With r2SCAN+rVV10 on rescaled r2SCAN geometries, we obtain for the V_Au–F complex in purple plague (#225) (F in 2-fold Al coordination) (remark: not checked against measurements) an interstitial F–vacancy binding energy without zero-point correction (positive = attractive) of 1.91 eV and an energy released when the vacancy captures an interstitial F atom (positive if exothermic, with r²SCAN zero-point correction) of 1.91 eV.
With RPBE//rev-vdW-DF2, we obtain for dissociation of adsorbed SiCl$_3$F into SiCl$_2$F* and Cl* on Si-terminated TaSi$_2$(10-12) (remark: not checked against measurements) an energy change of the surface reaction, each species adsorbed on its own of -0.54 eV.
With r2SCAN+rVV10, we obtain for a 4-layer stack of H-MoTe2 in AbA BaB AbA BaB stacking (sites lettered from the bottom, anions in capitals) a lattice constant set equal to that of the freestanding monolayer of 3.536 Å.
With r2SCAN+rVV10 + harmonic transition-state theory on rescaled r2SCAN geometries and vibrations, we obtain for F migration by the interstitial mechanism in CuAl2 (I4/mcm) (in the fastest direction, along [001], under 1 bar of F2, as if the solution stayed dilute and no compound formed) (remark: not checked against measurements; beyond the dilute limit, so only a formal value) a log10 permeability in atoms/(m·s) at 100 °C of 57.7, a log10 permeability in atoms/(m·s) at 400 °C of 40.0 and a log10 permeability in atoms/(m·s) at 800 °C of 32.0.